At the r2SCAN meta-GGA level, spinel GeSi2N4 shows a theoretical band gap of 3.71 eV.
According to HSE06 hybrid DFT, Ba3BiO5 (C2) has a theoretical band gap of 0.81 eV.
At the TASK level, GaCl2F (Immm) shows a theoretical band gap of 5.12 eV.
According to r2SCAN meta-GGA, Zr2Ru3In2 (I4/mmm) has a theoretical band gap of 0.00 eV.